DFT results

r2SCAN predicts that Ba2Cu2US5 (C2/m, no. 12) (at a temperature of 300 K) has a wavenumber below which vibrational modes carry 50% of the heat current of 40 cm^-1 and a wavenumber below which vibrational modes carry 90% of the heat current of 84 cm^-1. r2SCAN+rVV10 gives BeCdSn2As4 (I-4, no. 82) an averaged Be self-IFC of 104 N/m, an averaged Cd self-IFC of 105 N/m, an averaged Sn self-IFC of 167 N/m and an averaged As self-IFC of 153 N/m.